First-principles data

Within r²SCAN, Ca2IrH5 [I4mm] is found to have a Pugh's ratio B/G of 1.39, a speed of sound (longitudinal) of 4.72 km/s, a shear sound velocity of 2.86 km/s, an average sound velocity of 3.16 km/s, a Debye characteristic temperature of 414 K and a κph,min of 1.1 W/(m·K).
CaGeSeO6 [P312] was studied in r²SCAN, where its Pugh's ratio B/G equals 1.86, its speed of sound (longitudinal) equals 6.94 km/s, its shear sound velocity equals 3.88 km/s, its average sound velocity equals 4.32 km/s, its Debye characteristic temperature equals 568 K and its κph,min equals 1.6 W/(m·K).
ordered BeTe0.5Se0.5 [P-4m2] was studied in r²SCAN, where its Pugh's ratio B/G equals 1.40, its speed of sound (longitudinal) equals 5.31 km/s, its shear sound velocity equals 3.22 km/s, its average sound velocity equals 3.55 km/s, its Debye characteristic temperature equals 391 K and its κph,min equals 0.89 W/(m·K).
Within r²SCAN, IrRh2Ta [P4/mmm] (remark: metallic, and in good metals electrons carry most of the heat) is found to have a Pugh's ratio B/G of 1.66, a speed of sound (longitudinal) of 5.79 km/s, a shear sound velocity of 3.35 km/s, an average sound velocity of 3.72 km/s, a Debye characteristic temperature of 453 K and a κph,min of 1.2 W/(m·K).
Within r²SCAN, RhYSbO [P4/nmm] (remark: metallic, and in good metals electrons carry most of the heat) is found to have a Pugh's ratio B/G of 2.56, a speed of sound (longitudinal) of 4.38 km/s, a shear sound velocity of 2.22 km/s, an average sound velocity of 2.49 km/s, a Debye characteristic temperature of 281 K and a κph,min of 0.71 W/(m·K).
AlGaAu2Y [P4/nmm] was studied in r²SCAN (remark: metallic, and in good metals electrons carry most of the heat), where its Pugh's ratio B/G equals 3.29, its speed of sound (longitudinal) equals 4.01 km/s, its shear sound velocity equals 1.87 km/s, its average sound velocity equals 2.10 km/s, its Debye characteristic temperature equals 232 K and its κph,min equals 0.59 W/(m·K).
Within r²SCAN, Ba3CaIrO6 [R-3c] is found to have a Pugh's ratio B/G of 2.14, a speed of sound (longitudinal) of 4.95 km/s, a shear sound velocity of 2.66 km/s, an average sound velocity of 2.97 km/s, a Debye characteristic temperature of 349 K and a κph,min of 0.89 W/(m·K).
Within r²SCAN, Sr5Ga4 [C2/m] (remark: metallic, and in good metals electrons carry most of the heat) is found to have a Pugh's ratio B/G of 1.72, a speed of sound (longitudinal) of 3.36 km/s, a shear sound velocity of 1.92 km/s, an average sound velocity of 2.13 km/s, a Debye characteristic temperature of 199 K and a κph,min of 0.39 W/(m·K).
Within r²SCAN, ZnAuMgY [F-43m] (remark: metallic, and in good metals electrons carry most of the heat) is found to have a Pugh's ratio B/G of 2.80, a speed of sound (longitudinal) of 3.89 km/s, a shear sound velocity of 1.91 km/s, an average sound velocity of 2.15 km/s, a Debye characteristic temperature of 235 K and a κph,min of 0.58 W/(m·K).
Within r²SCAN+rVV10, C12H8Cl2CoN4S2 [P-1] is found to have a Pugh's ratio B/G of 2.41, a speed of sound (longitudinal) of 3.48 km/s, a shear sound velocity of 1.80 km/s, an average sound velocity of 2.02 km/s, a Debye characteristic temperature of 259 K and a κph,min of 0.73 W/(m·K).
Within r²SCAN+rVV10, LaCaSeS [R3m] (remark: metallic, and in good metals electrons carry most of the heat) is found to have a Pugh's ratio B/G of 1.71, a speed of sound (longitudinal) of 5.05 km/s, a shear sound velocity of 2.90 km/s, an average sound velocity of 3.22 km/s, a Debye characteristic temperature of 326 K and a κph,min of 0.70 W/(m·K).
CaMgPtGa [C2/m] was studied in r²SCAN (remark: metallic, and in good metals electrons carry most of the heat), where its Pugh's ratio B/G equals 2.37, its speed of sound (longitudinal) equals 3.76 km/s, its shear sound velocity equals 1.95 km/s, its average sound velocity equals 2.19 km/s, its Debye characteristic temperature equals 236 K and its κph,min equals 0.56 W/(m·K).
Within r²SCAN+rVV10, C18H42O2OsP2 [P-1] is found to have a Pugh's ratio B/G of 1.89, a speed of sound (longitudinal) of 3.46 km/s, a shear sound velocity of 1.93 km/s, an average sound velocity of 2.15 km/s, a Debye characteristic temperature of 319 K and a κph,min of 1.0 W/(m·K).
Within r²SCAN, AuAs2 [C2/c] (remark: metallic, and in good metals electrons carry most of the heat) is found to have a Pugh's ratio B/G of 3.11, a speed of sound (longitudinal) of 3.38 km/s, a shear sound velocity of 1.61 km/s, an average sound velocity of 1.81 km/s, a Debye characteristic temperature of 192 K and a κph,min of 0.47 W/(m·K).
Within r²SCAN, Mg2ScHf3N6 [C2/m] (remark: metallic, and in good metals electrons carry most of the heat) is found to have a Pugh's ratio B/G of 1.32, a speed of sound (longitudinal) of 7.03 km/s, a shear sound velocity of 4.32 km/s, an average sound velocity of 4.77 km/s, a Debye characteristic temperature of 633 K and a κph,min of 1.7 W/(m·K).
ZrIr2Ge [Cmcm] was studied in r²SCAN (remark: metallic, and in good metals electrons carry most of the heat), where its Pugh's ratio B/G equals 3.31, its speed of sound (longitudinal) equals 4.71 km/s, its shear sound velocity equals 2.19 km/s, its average sound velocity equals 2.46 km/s, its Debye characteristic temperature equals 290 K and its κph,min equals 0.79 W/(m·K).
Within r²SCAN, Al4ZnCu15 [P4/mmm] (remark: metallic, and in good metals electrons carry most of the heat) is found to have a Pugh's ratio B/G of 3.10, a speed of sound (longitudinal) of 5.26 km/s, a shear sound velocity of 2.50 km/s, an average sound velocity of 2.81 km/s, a Debye characteristic temperature of 365 K and a κph,min of 1.1 W/(m·K).
Within r²SCAN, Zr5S4 [I4/m] (remark: metallic, and in good metals electrons carry most of the heat) is found to have a Pugh's ratio B/G of 4.10, a speed of sound (longitudinal) of 4.90 km/s, a shear sound velocity of 2.10 km/s, an average sound velocity of 2.37 km/s, a Debye characteristic temperature of 258 K and a κph,min of 0.67 W/(m·K).
Within r²SCAN, HgCs2B9Se9 [P-1] is found to have a Pugh's ratio B/G of 2.57, a speed of sound (longitudinal) of 2.17 km/s, a shear sound velocity of 1.10 km/s, an average sound velocity of 1.23 km/s, a Debye characteristic temperature of 124 K and a κph,min of 0.28 W/(m·K).
Within r²SCAN, CrCo2Si Heusler alloy (remark: metallic, and in good metals electrons carry most of the heat) is found to have a Pugh's ratio B/G of 2.15, a speed of sound (longitudinal) of 7.26 km/s, a shear sound velocity of 3.89 km/s, an average sound velocity of 4.34 km/s, a Debye characteristic temperature of 583 K and a κph,min of 1.7 W/(m·K).
FeEr2Si2 [C2/m] was studied in r²SCAN (remark: metallic, and in good metals electrons carry most of the heat), where its Pugh's ratio B/G equals 1.38, its speed of sound (longitudinal) equals 4.98 km/s, its shear sound velocity equals 3.02 km/s, its average sound velocity equals 3.34 km/s, its Debye characteristic temperature equals 375 K and its κph,min equals 0.87 W/(m·K).
Within r²SCAN, TeO3 [Pnma] is found to have a Pugh's ratio B/G of 1.04, a speed of sound (longitudinal) of 6.59 km/s, a shear sound velocity of 4.28 km/s, an average sound velocity of 4.69 km/s, a Debye characteristic temperature of 614 K and a κph,min of 1.6 W/(m·K).
Within r²SCAN, In3PdSc4 [P4/mmm] (remark: metallic, and in good metals electrons carry most of the heat) is found to have a Pugh's ratio B/G of 2.23, a speed of sound (longitudinal) of 4.51 km/s, a shear sound velocity of 2.39 km/s, an average sound velocity of 2.67 km/s, a Debye characteristic temperature of 287 K and a κph,min of 0.67 W/(m·K).
Sr2Pt2Sb [Immm] was studied in r²SCAN+rVV10 (remark: metallic, and in good metals electrons carry most of the heat), where its Pugh's ratio B/G equals 2.17, its speed of sound (longitudinal) equals 3.77 km/s, its shear sound velocity equals 2.01 km/s, its average sound velocity equals 2.25 km/s, its Debye characteristic temperature equals 231 K and its κph,min equals 0.51 W/(m·K).